First-principles data

| Compound | Space group | Case | Theory | Remark | me* [m_e] |
|---|---|---|---|---|---|
| Na2AgAsS4 | Pmn21, orthorhombic | - | GGA-PBEsol | - | 0.31 |
| Rb2AlGaSe3S | P1 | - | r²SCAN | - | 0.32 |
| SbBO3 | P-1, triclinic | 2D sheet, 4 layers | DFT-LDA | - | 1.55 |
| Pb2Ti4O9Cl2 | C2/m, monoclinic | - | GGA-PBEsol | doubtful | 2.84 |
| ordered Bi2S0.5TeSe1.5 | Cm, monoclinic | - | GLLB-SC | - | 0.18 |
| YH2Cl | P6/mmm, hexagonal | - | SCAN | - | 0.64 |
| Mg2VI6 | C2/m, monoclinic | - | HSE12 | - | 0.56 |
| BeCuAgCl4 | I-4, tetragonal | - | PBEsol+U | - | 0.38 |
| Na2ZrCl6 | R-3, rhombohedral | 2D sheet, 3 layers | MS-PBEl | doubtful | 2.86 |
| BiSb3P4S4 | P1 | - | rVV10 | doubtful | 0.31 |
| Ba2Ga2O5 | C2/m, monoclinic | - | WC | - | 0.33 |
| ordered CuCNTe0.25Se0.25S0.5 | Cm, monoclinic | - | r²SCAN | - | 0.71 |
| ordered Ga0.6Al0.4P0.6Sb0.4 | Imm2, orthorhombic | - | GGA-PBEsol | - | 0.38 |
| As2S2Se | P21/c, monoclinic | 2D sheet, 2 layers | rVV10 | - | 1.14 |
| CsAsS3 | Immm, orthorhombic | - | GGA-PBEsol | - | 0.95 |
| Be3HgMg2Te6 | Cm | - | HSE | doubtful | 0.41 |